Within HSE06 ΔSCF on r2SCAN geometries, Zn on Al's site next to a vacancy of O in alpha-Al2O3 (R-3c) (charge +1, atom: Al with 5 O at 1.79 to 1.94 Å, 2.1 Å from the defect) (remark: such values missed their lab check, which had only other elements) is found to have an EB(Al 2p) − EB(Al 2p, perfect crystal) of 0.78 eV.

Within PBEsol ΔSCF on r2SCAN geometries, N on Al's site in wurtzite AlN (P63mc) (charge 0, atom: Al with 4 N at 1.80 to 1.91 Å, 4.0 Å from the defect) (remark: such values missed their lab check, which had only other elements) is found to have an EB(Al 2p) − EB(Al 2p, perfect crystal) of -0.65 eV.

Within HSE06 ΔSCF, an Al atom (bonded to 4 O at 1.69 to 1.84 Å; 1.6 Å into the amorphous Al2O3 from the interface) in a stack of Al2O3 on Ge(001) (remark: atoms' shifts narrowly missed their lab check; one small model of the interface; the frozen core made Al's shifts 12% off in test molecules) is found to have an Al 2p BE shift (reference: mean peak position inside the amorphous Al2O3 film) of -0.63 eV.

Within HSE06 ΔSCF, an Al atom (bonded to 6 O at 1.79 to 2.18 Å; 0.8 Å into the amorphous Al2O3 from the interface) in a stack of orthorhombic HfO2(100) on amorphous Al2O3 (remark: atoms' shifts narrowly missed their lab check; one small model of the interface; the frozen core made Al's shifts 12% off in test molecules) is found to have an Al 2p BE shift (reference: mean peak position inside the amorphous Al2O3 film) of -0.61 eV.

Within HSE06 ΔSCF on r2SCAN geometries, the V_{N}-Al_{Si} complex in β-N4Si3 (#176) (charge +2, on the N site with 3 Si at 1.73 Å, atom: Al with 3 N at 1.76 Å, part of the defect) (remark: such values missed their lab check, which had only other elements) is found to have an Al 2p core-level binding energy shift relative to substitutional Al on the Si site in charge state -1 of 2.43 eV.

Within PBEsol ΔSCF on r2SCAN geometries, Al on Ga's site next to interstitial O in InGaZnO4 (P2/m) (Ga and Zn ordered in rows, charge -2, atom: Al with 5 O at 1.74 to 2.12 Å, part of the defect) (remark: such values missed their lab check, which had only other elements) is found to have an Al 2p core-level binding energy shift relative to substitutional Al on the Ga site in charge state 0 of -0.95 eV.

An Al atom (bonded to 5 O at 1.80 to 1.94 Å; 5.2 Å into the amorphous Al2O3 from the interface) in a stack of amorphous Al2O3 on the (001) surface of SnO was studied in PBEsol ΔSCF on HSE06+D3(BJ) geometries (remark: atoms' shifts narrowly missed their lab check; one small model of the interface; the frozen core made Al's shifts 12% off in test molecules), where its Al 2p BE shift (reference: mean peak position inside the amorphous Al2O3 film) equals 0.30 eV, its initial-state (IS) term of the Al 2p core-level shift (CLS) with the mean line inside the amorphous Al2O3 taken as zero equals 0.35 eV and its Al 2p final-state shift vs. the mean BE inside the a-Al2O3 layer equals -0.05 eV.

Within PBEsol ΔSCF on HSE06 geometries, an Al atom (bonded to 5 O at 1.76 to 2.17 Å; 5.2 Å into the amorphous Al2O3 from the interface) in a stack of Al2O3 on As-terminated In0.5Ga0.5As(001) (remark: atoms' shifts narrowly missed their lab check; one small model of the interface; the alloy is an ordered stand-in; the frozen core made Al's shifts 12% off in test molecules) is found to have an Al 2p BE shift (reference: mean peak position inside the amorphous Al2O3 film) of -0.02 eV, an initial-state (IS) term of the Al 2p core-level shift (CLS) with the mean line inside the amorphous Al2O3 taken as zero of -0.06 eV and an Al 2p final-state shift vs. the mean BE inside the a-Al2O3 layer of 0.04 eV.

Within PBEsol ΔSCF on HSE06 geometries, an Al atom (bonded to 1 F at 1.69 Å, 2 O at 1.74 to 1.81 Å and 1 N at 1.82 Å; bonded to the added F; 0.7 Å into the amorphous Al2O3 from the interface at the N face (000-1) of Al0.25Ga0.75N) at an O vacancy with added 2 F (charge 0; 1.2 Å into the amorphous Al2O3 from the interface at the N face (000-1) of Al0.25Ga0.75N) in a stack of Al2O3 on Al0.25Ga0.75N(0001) (remark: atoms' shifts narrowly missed their lab check; one small model of the interface; the glass has partly ordered; the frozen core made Al's shifts 12% off in test molecules; includes this model's interface dipole) is found to have an EB(Al 2p) − ⟨EB⟩(Al 2p inside defect-free Al0.25Ga0.75N) of 1.30 eV, an initial-state component of the Al 2p binding-energy shift, referenced to the average peak position inside the pristine Al0.25Ga0.75N of 0.79 eV and a screening contribution to the Al 2p core-level shift, referenced to the average inside the Al0.25Ga0.75N without the defect of 0.51 eV.

An Al atom (bonded to 3 O at 1.74 to 1.80 Å and 1 N at 1.88 Å; 1.4 Å into the amorphous Al2O3 from the interface) in a stack of amorphous Al2O3 on amorphous Si3N4 was studied in PBEsol ΔSCF on HSE06 geometries (remark: atoms' shifts narrowly missed their lab check; one small model of the interface; the frozen core made Al's shifts 12% off in test molecules), where its Al 2p BE shift (reference: mean peak position inside the amorphous Al2O3 film) equals 0.12 eV, its initial-state (IS) term of the Al 2p core-level shift (CLS) with the mean line inside the amorphous Al2O3 taken as zero equals 0.32 eV and its Al 2p final-state shift vs. the mean BE inside the a-Al2O3 layer equals -0.20 eV.

Within PBEsol ΔSCF on r2SCAN geometries, an Al_{As} center in zinc blende AlAs (#216) (charge -2, atom: Al with 4 Al at 2.44 to 2.45 Å, part of the defect) (remark: such values missed their lab check, which had only other elements) is found to have an EB(Al 2p) − EB(Al 2p, perfect crystal) of -3.73 eV.

An Al atom (bonded to 1 H at 1.68 Å and 3 O at 1.74 to 1.80 Å; bonded to the added H; 2.8 Å into the amorphous Al2O3 from the electrode's outer plane) at H on O's site (1.8 Å into the amorphous Al2O3 from the electrode's outer plane) in a stack of TiN(001)/amorphous Al2O3/TiN(001) with an excess of 5.2 O atoms nm⁻² was studied in PBEsol ΔSCF on r2SCAN geometries (remark: atoms' shifts narrowly missed their lab check; one small model of the interface; the stack has a lower, rebuilt form; the shift's zero is unsure by a few tenths of an eV; the frozen core made Al's shifts 12% off in test molecules), where its Al 2p CLS vs. the mean BE 3–5.5 Å from the metal in defect-free a-Al2O3 equals -0.10 eV, its initial-state contribution to the Al 2p core-level shift relative to the average line 3 to 5.5 Å from the metal in defect-free amorphous Al2O3 equals 0.18 eV and its final-state term of ΔEB(Al 2p) relative to the mean EB at 3–5.5 Å from the metal in defect-free amorphous Al2O3 equals -0.28 eV.

An Al atom (bonded to 1 F at 1.73 Å and 3 O at 1.74 to 1.75 Å; bonded to the added F; 3.7 Å into the amorphous Al2O3 from the interface) at an O vacancy with added F (charge +1; 2.3 Å into the amorphous Al2O3 from the interface) in a stack of amorphous Al2O3 on amorphous InGaZnO4 was studied in PBEsol ΔSCF on HSE06 geometries (remark: atoms' shifts narrowly missed their lab check; one small model of the interface; the frozen core made Al's shifts 12% off in test molecules), where its Al 2p binding energy shift relative to the average inside the defect-free amorphous Al2O3 equals 0.25 eV, its initial-state contribution to the Al 2p core-level shift relative to the mean line position inside defect-free amorphous Al2O3 equals 0.07 eV and its final-state relaxation component of the aluminum 2p photoemission shift from the average line inside the amorphous Al2O3 before the defect is introduced equals 0.18 eV.

Within r2SCAN ΔSCF, an Al atom (bonded to 1 O at 1.85 Å and 7 Ti at 2.85 to 3.22 Å; in the electrode's outer plane) in a stack of non-crystalline HfO2 confined between the (001) faces of two Ti3AlC electrodes (remark: atoms' shifts narrowly missed their lab check; one small model of the interface; the stack's own moments are left out; the frozen core made Al's shifts 12% off in test molecules) is found to have a relative Al 2p binding energy (mean line inside the electrode set to zero) of 0.73 eV.

An Al atom (bonded to 6 O at 1.84 to 2.00 Å; 2.1 Å into the amorphous Al2O3 from the interface) in a stack of In-terminated InP(001) capped with Al2O3 was studied in r2SCAN ΔSCF on HSE06 geometries (remark: atoms' shifts narrowly missed their lab check; one small model of the interface; the frozen core made Al's shifts 12% off in test molecules), where its Al 2p BE shift (reference: mean peak position inside the amorphous Al2O3 film) equals -0.01 eV.

An Al atom (bonded to 4 O at 1.77 to 1.85 Å; 3.9 Å into the amorphous Al2O3 from the interface) in a stack of amorphous Al2O3 layer on beta-Ga2O3(-201) was studied in PBEsol ΔSCF on HSE06 geometries (remark: atoms' shifts narrowly missed their lab check; one small model of the interface; the glass has partly ordered; the frozen core made Al's shifts 12% off in test molecules), where its Al 2p BE shift (reference: mean peak position inside the amorphous Al2O3 film) equals 0.24 eV, its initial-state (IS) term of the Al 2p core-level shift (CLS) with the mean line inside the amorphous Al2O3 taken as zero equals 0.26 eV and its Al 2p final-state shift vs. the mean BE inside the a-Al2O3 layer equals -0.02 eV.

Within HSE06 ΔSCF on r2SCAN geometries, Al on Zr's site next to interstitial H in monoclinic ZrO2 (P21/c) (charge -2, atom: Al with 5 O at 1.86 to 2.04 Å, part of the defect) (remark: such values missed their lab check, which had only other elements) is found to have an Al 2p core-level binding energy shift relative to substitutional Al on the Zr site in charge state -1 of -0.50 eV.

Within HSE06 ΔSCF, an Al atom (bonded to 4 O at 1.76 to 1.85 Å; 4.8 Å into the amorphous Al2O3 from the interface at the Ga face (0001) of GaN) in a stack of Al2O3 on (0001) GaN (remark: atoms' shifts narrowly missed their lab check; one small model of the interface; the glass has partly ordered; the frozen core made Al's shifts 12% off in test molecules) is found to have an Al 2p BE shift (reference: mean peak position inside the amorphous Al2O3 film) of 0.40 eV.

An Al atom (bonded to 3 O at 1.84 to 1.86 Å and 1 Zr at 3.18 Å; 1.6 Å from the defect's centre; 0.2 Å into the amorphous ZrO2 from the interface) at an O vacancy (charge 0; 1.7 Å into the amorphous ZrO2 from the interface) in a stack of bilayer of a-ZrO2 on top of a-Al2O3 was studied in r2SCAN ΔSCF on HSE06 geometries (remark: atoms' shifts narrowly missed their lab check; one small model of the interface; the frozen core made Al's shifts 12% off in test molecules; includes this model's interface dipole), where its Al 2p binding energy shift relative to the average inside the defect-free amorphous Al2O3 equals -0.75 eV.

Within r2SCAN ΔSCF, the Sn_{Hf}-Al_{Hf} complex in monoclinic HfO2 (charge -3, atom: Al with 6 O at 1.84 to 2.17 Å, part of the defect) (remark: such values missed their lab check, which had only other elements) is found to have an Al 2p core-level binding energy shift relative to substitutional Al on the Hf site in charge state -1 of -0.65 eV, an initial-state term of ΔEB(Al 2p) (reference: Al on the Hf site, defect charge -1) of -0.63 eV and a final-state contribution to the Al 2p core-level shift relative to Al on the Hf site in charge state -1 of -0.02 eV.

An Al atom (bonded to 4 O at 1.77 to 1.98 Å and 1 Si at 2.58 Å; 1.5 Å from the defect's centre; 0.2 Å into the amorphous Al2O3 from the interface) at an O vacancy (charge 0; 0.5 Å into the amorphous SiO2 from the interface) in a stack of bilayer of a-Al2O3 on top of a-SiO2 was studied in HSE06 ΔSCF (remark: atoms' shifts narrowly missed their lab check; one small model of the interface; the frozen core made Al's shifts 12% off in test molecules), where its Al 2p core-level shift (CLS) referenced to the same atom in the defect-free cell equals 0.06 eV.

Within r2SCAN ΔSCF on HSE06 geometries, an Al atom (bonded to 5 O at 1.83 to 1.89 Å; 2.6 Å from the defect's centre; 4.9 Å into the amorphous Al2O3 from the interface) at interstitial H (charge +1; 4.1 Å into the amorphous Al2O3 from the interface) in a stack of bilayer of a-Al2O3 on top of a-In3GaZn2O8 (remark: atoms' shifts narrowly missed their lab check; one small model of the interface; includes a wider rearrangement of the stack; the frozen core made Al's shifts 12% off in test molecules) is found to have an Al 2p core-level shift (CLS) referenced to the same atom in the defect-free cell of 0.52 eV.

The V_{O}-Al_{Ge} complex in rutile GeO2 (charge +1, atom: Al with 5 O at 1.76 to 1.88 Å, part of the defect) was studied in HSE06 ΔSCF on r2SCAN geometries (remark: such values missed their lab check, which had only other elements), where its Al 2p core-level binding energy shift relative to substitutional Al on the Ge site in charge state -1 equals 1.06 eV.

Within r2SCAN ΔSCF on HSE06 geometries, an Al atom (bonded to 4 O at 1.79 to 2.08 Å and 1 H at 1.79 Å; bonded to the added H; 0.3 Å into the amorphous InGaZn4O7 from the interface) at an O vacancy with added 2 H (charge +2; 1.2 Å into the amorphous Al2O3 from the interface) in a stack of bilayer of a-Al2O3 on top of a-InGaZn4O7 (remark: atoms' shifts narrowly missed their lab check; one small model of the interface; includes a wider rearrangement of the stack; the frozen core made Al's shifts 12% off in test molecules; includes this model's interface dipole) is found to have an Al 2p binding energy shift relative to the average inside the defect-free amorphous Al2O3 of 0.78 eV.